DFT results

We ran hybrid DFT (HSE06) on diamond-cubic Ge in Fd-3m and found that its calculated bandgap is 0.3 eV.
We ran DFT-PBE on Ga₂CuIn in P4/mmm and found that its calculated bandgap is 0.0 eV.
We ran DFT-PBE on Sc2LaAlO6 in R3 and found that its calculated bandgap is 4.2 eV.
We ran DFT-PBE on ordered ZnSe₀.₅Te₀.₅ in R3m and found that its calculated bandgap is 0.6 eV. In the lab, ZnSe0.5Te0.5 (alloy, F-43m) shows a band gap of 2.3 eV.